Calculated properties

adsorbed layer of C atoms on Al-terminated Al3Ti(110), 1.4 nm² of surface per periodic cell
functional: r2SCAN+rVV10//rev-vdW-DF2
remark: not checked against measurements; the surface itself rearranges; lies above a mixture of thinner and denser layers in rev-vdW-DF2
average formation energy per adsorbed species at 2.1 per square nanometre, relative to CH4 and H2 in the gas phase: 2.30 eV
average formation energy per adsorbed species at 4.3 per square nanometre, relative to CH4 and H2 in the gas phase: 2.06 eV

an adlayer of dmpd on Ru(10-15), 1.69 nm² cell, dmpd: 2,4-dimethylpentadienyl
functional: rev-vdW-DF2
remark: not checked against measurements; a forced packing, past saturation
average formation energy per adsorbed species at 3.0 per square nanometre, relative to CH4 and H2 in the gas phase: 5.00 eV

atomic I adlayer on Si-terminated C49-TiSi2(021) (a < c < b), 1.36 nm² of surface per periodic cell
functional: RPBE//rev-vdW-DF2
remark: not checked against measurements
mean formation energy per adsorbate at 0.7 per nm², against I2(g): -1.20 eV
mean formation energy per adsorbate at 1.5 per nm², against I2(g): -1.20 eV
mean formation energy per adsorbate at 2.2 per nm², against I2(g): -1.15 eV
mean formation energy per adsorbate at 2.9 per nm², against I2(g): -1.05 eV
mean formation energy per adsorbate at 3.7 per nm², against I2(g): -1.04 eV
mean formation energy per adsorbate at 5.9 per nm², against I2(g): -0.94 eV

C* adlayer on a tetragonal MoSi2(110) slab (Mo/Si termination), 1.25 nm² of surface per periodic cell
functional: rev-vdW-DF2
remark: not checked against measurements
average formation energy per adsorbed species at 0.8 per square nanometre, relative to CH4 and H2 in the gas phase: 1.41 eV
average formation energy per adsorbed species at 2.4 per square nanometre, relative to CH4 and H2 in the gas phase: 1.49 eV
average formation energy per adsorbed species at 4.0 per square nanometre, relative to CH4 and H2 in the gas phase: 1.80 eV

CN overlayer on the Si-terminated (011) face of PtSi (b < a < c axis setting), 1.58 nm² of surface per periodic cell
functional: rev-vdW-DF2
remark: not checked against measurements; the surface itself rearranges; at best metastable in rev-vdW-DF2; a forced packing, past saturation; may be far too high, as forms that rebuild the surface were set aside
adlayer energy of formation normalized per adsorbate, 11.4 adsorbates per nm², reference gases CH4, NH3 and H2: 3.29 eV

SiH/Ir(211), 1.09 nm² of surface per periodic cell
functional: optB88-vdW//rev-vdW-DF2
remark: at best metastable in rev-vdW-DF2; a forced packing, past saturation
average formation energy per adsorbed species at 16.4 per square nanometre, relative to SiH4 and H2 in the gas phase: -0.90 eV

SiH/Ni(111), 0.85 nm² of surface per periodic cell
functional: rev-vdW-DF2
remark: not checked against measurements; at best metastable in rev-vdW-DF2; lies above a mixture of thinner and denser layers in rev-vdW-DF2
average formation energy per adsorbed species at 16.5 per square nanometre, relative to SiH4 and H2 in the gas phase: -0.45 eV

an adlayer of atomic Cl on Rh(111), 1.01 nm² cell
functional: r2SCAN+rVV10//rev-vdW-DF2
remark: a forced packing, past saturation; the slab's lower magnetic state isn't used
mean formation energy per adsorbate at 12.9 per nm², against Cl2(g): -1.24 eV

CN/Mo(110), 1.12 nm² of surface per periodic cell
functional: r2SCAN+rVV10//rev-vdW-DF2
remark: the surface itself rearranges; a forced packing, past saturation
adlayer energy of formation normalized per adsorbate, 8.0 adsorbates per nm², reference gases CH4, NH3 and H2: 1.32 eV

N(CH3)2 adlayer on Si-terminated CoSi2(111), 1.12 nm² of surface per periodic cell
functional: rev-vdW-DF2
remark: not checked against measurements; the surface itself rearranges; the thin slab's top layer has slid
adlayer energy of formation normalized per adsorbate, 6.3 adsorbates per nm², reference gases CH4, NH3 and H2: 1.87 eV

Cp adlayer on silicon-terminated NiSi2(111), 1.15 nm² of surface per periodic cell
functional: optB88-vdW//rev-vdW-DF2
remark: not checked against measurements; a forced packing, past saturation
average formation energy per adsorbed species at 6.1 per square nanometre, relative to CH4 and H2 in the gas phase: 6.15 eV

overlayer of CH3O species on the ScSi(010) slab terminated by both Sc and Si atoms (bulk axes c < a < b), 1.16 nm² of surface per periodic cell
functional: optB88-vdW//rev-vdW-DF2
remark: not checked against measurements
adlayer energy of formation normalized per adsorbate, 0.9 adsorbates per nm², reference gases CH4, H2O and H2: -0.84 eV
adlayer energy of formation normalized per adsorbate, 2.6 adsorbates per nm², reference gases CH4, H2O and H2: -0.86 eV

adlayer of iPr-amd on Ni/Si-terminated NiSi(010) (axes b < a < c), 1.73 nm² cell, iPr-amd: N,N'-diisopropylacetamidinate
functional: r2SCAN+rVV10//rev-vdW-DF2
remark: not checked against measurements; a forced packing, past saturation
adlayer energy of formation normalized per adsorbate, 2.3 adsorbates per nm², reference gases CH4, NH3 and H2: 6.34 eV

surface-bound N(CH3)2 on the Al-terminated (001) plane of theta-phase CuAl2, 1.46 nm² of surface per periodic cell
functional: optB88-vdW//rev-vdW-DF2
remark: not checked against measurements; the surface itself rearranges; at best metastable in rev-vdW-DF2; may be far too high, as forms that rebuild the surface were set aside
adlayer energy of formation normalized per adsorbate, 6.2 adsorbates per nm², reference gases CH4, NH3 and H2: 1.37 eV

Si adlayer on the Cu(111) surface, 0.9 nm² of surface per periodic cell
functional: RPBE//rev-vdW-DF2
remark: lies above a mixture of thinner and denser layers in rev-vdW-DF2
average formation energy per adsorbed species at 4.4 per square nanometre, relative to SiH4 and H2 in the gas phase: 0.10 eV
average formation energy per adsorbed species at 6.7 per square nanometre, relative to SiH4 and H2 in the gas phase: 0.08 eV
average formation energy per adsorbed species at 8.9 per square nanometre, relative to SiH4 and H2 in the gas phase: 0.01 eV
average formation energy per adsorbed species at 11.1 per square nanometre, relative to SiH4 and H2 in the gas phase: -0.06 eV

(10-12) facet of TaSi2, Si-terminated, with adsorbed Si atoms, 1.53 nm² of surface per periodic cell
functional: optB88-vdW//rev-vdW-DF2
remark: not checked against measurements; the surface itself rearranges; at best metastable in rev-vdW-DF2
average formation energy per adsorbed species at 15.7 per square nanometre, relative to SiH4 and H2 in the gas phase: 0.03 eV